Calculated properties

| Formula | Symmetry | System | Functional | Defect formation energy (DFE) with E_F at the center of the band gap, under defect-favoring growth conditions [eV] | Defect formation energy at mid-gap on the lowest-energy site under the most favorable growth conditions [eV] |
|---|---|---|---|---|---|
| As2GeSe4 | No. 166 | substitutional Be impurity at the As site | the study of a defect (r²SCAN+rVV10, against HSE06's band edges) | 0.21 | 0.21 |